First-principles data

| formula | case | method | remark | result |
|---|---|---|---|---|
| reaction IrCp(CO)* → Ir(CO)* + (Cp)* on Si-terminated IrSi(011) (axes b < a < c) | - | harmonic transition-state theory on r2SCAN+rVV10//rev-vdW-DF2 | the same calculation in rev-vdW-DF2 missed its lab check on barriers | log10(kf/s⁻¹) at 200 °C 11.0; log10(kf/s⁻¹) at 300 °C 11.3; log10(kf/s⁻¹) at 400 °C 11.6; log10 of the backward rate constant in site⁻¹ s⁻¹ at 300 °C and unit coverages 9.2 |
| bond scission of adsorbed CCHCHCO that gives CCHCHC* and O* on rhodium (211) | - | harmonic transition-state theory on r2SCAN+rVV10//rev-vdW-DF2 | the same calculation in rev-vdW-DF2 missed its lab check on barriers; the slab's lower magnetic state isn't used | log10(kf/s⁻¹) at 200 °C 2.9; log10(kf/s⁻¹) at 300 °C 4.6; log10(kf/s⁻¹) at 400 °C 5.8; log10 of the backward rate constant in site⁻¹ s⁻¹ at 300 °C and unit coverages 2.1 |
| reaction Mo(N(CH3)2)4* → Mo(CH3NCH2)(N(CH3)2)3* + H* on Mo(110) precovered with 1.7 N(CH3)2 per nm² | 1.75 nm² cell | harmonic transition-state theory on r2SCAN+rVV10//rev-vdW-DF2 | the same calculation in rev-vdW-DF2 missed its lab check on clean surfaces' barriers; may be too fast, as any rise to the separated fragments isn't counted | log10(kf/s⁻¹) at 200 °C 9.8; log10(kf/s⁻¹) at 300 °C 10.2; log10(kf/s⁻¹) at 400 °C 10.6; log10 of the unblocked reaction probability per gas-surface encounter at 300 °C (no blocking by the layer) 0.0 |
| SiH3CH3* fragmentation step giving CH3* + SiH3* on a NiSi(111) slab with an Ni/Si mixed termination | - | harmonic transition-state theory on optB88-vdW//rev-vdW-DF2 | the same calculation in rev-vdW-DF2 missed its lab check on barriers | log10(kf/s⁻¹) at 200 °C -3.3; log10(kf/s⁻¹) at 300 °C -0.7; log10(kf/s⁻¹) at 400 °C 1.1; log10 of the backward rate constant in site⁻¹ s⁻¹ at 300 °C and unit coverages -10.6; log10 of the reactive sticking coefficient at 300 °C -12.0 |
| the reaction SiHI3* → SiHI2* + I* on Ru/Si-terminated CsCl-type RuSi(110) | - | harmonic transition-state theory on optB88-vdW//rev-vdW-DF2 | the same calculation in rev-vdW-DF2 missed its lab check on barriers; it probably has a faster way to split; DFT didn't follow the whole path | log10(kf/s⁻¹) at 200 °C 11.5; log10(kf/s⁻¹) at 300 °C 11.7; log10(kf/s⁻¹) at 400 °C 11.8; log10 of the backward rate constant in site⁻¹ s⁻¹ at 300 °C and unit coverages -4.5; log10 of the reactive sticking coefficient at 300 °C 0.0 |
| CH2NC* + O* → CHNC* + OH* step on the (0001) surface of Co | - | harmonic transition-state theory on RPBE//rev-vdW-DF2 | - | base-10 logarithm of the per-site forward rate constant in s⁻¹ at 200 °C and unit coverages -1.5; base-10 logarithm of the per-site forward rate constant in s⁻¹ at 300 °C and unit coverages 1.0; base-10 logarithm of the per-site forward rate constant in s⁻¹ at 400 °C and unit coverages 2.7; log10 of the backward rate constant in site⁻¹ s⁻¹ at 300 °C and unit coverages 5.6 |
| bond scission of adsorbed ZnF2 that gives ZnF* and F* on iridium (111) | - | harmonic transition-state theory on RPBE//rev-vdW-DF2 | - | log10(kf/s⁻¹) at 200 °C 11.1; log10(kf/s⁻¹) at 300 °C 11.3; log10(kf/s⁻¹) at 400 °C 11.4; log10 of the backward rate constant in site⁻¹ s⁻¹ at 300 °C and unit coverages 11.2; log10 of the reactive sticking coefficient at 300 °C 0.0 |
| reaction Zr(CH3)(Cp)* → Zr(Cp)* + CH3* on Si-terminated ZrSi2(021) (axes c < a < b) | - | harmonic transition-state theory on rev-vdW-DF2 | this method missed its lab check on barriers | log10(kf/s⁻¹) at 200 °C 11.2; log10(kf/s⁻¹) at 300 °C 11.5; log10(kf/s⁻¹) at 400 °C 11.7; log10 of the backward rate constant in site⁻¹ s⁻¹ at 300 °C and unit coverages 1.5 |